Simulation summary

Crystal & System & Functional & Remark & A(¹¹⁹Sn) principal value (smallest in magnitude) [MHz] & Intermediate-magnitude principal value of the ¹¹⁹Sn hyperfine tensor [MHz] & tin-119 hyperfine tensor eigenvalue with the largest absolute value [MHz] \\
\hline
cassiterite (tin dioxide) & magnesium replacing tin, charge +1, spin 3/2, about Cs symmetry, nucleus: Sn with 6 O at 2.02 to 2.08 Å, 4.26 Å from the atom with the most spin, mean of 2 alike & hybrid DFT (HSE06) & a lower, rearranged state exists; the ground state is unsure; the isotropic part lacks core polarization & 7.27 & 7.59 & 7.87 \\